Q: What does r2SCAN+rVV10 give for MoS2Te2W in #187 (-1.6% biaxial strain in the (0001) plane)?
A: The cell volume per atom is 21.0 Å3/atom.

Task: estimate the BLYP result for CoFe in #187.
Answer: average DOS within approximately ±0.2 eV of the Fermi level 1.999 states/eV per atom, average Fermi velocity 2.333 10⁵ m/s, orientationally averaged unscreened plasma frequency 5.847 eV, basal-plane Drude plasma energy ħω_p 5.975 eV, free-carrier plasma energy in the c direction 5.581 eV and directionally averaged resistivity–mean free path product 4.224 10⁻¹⁶ Ω m²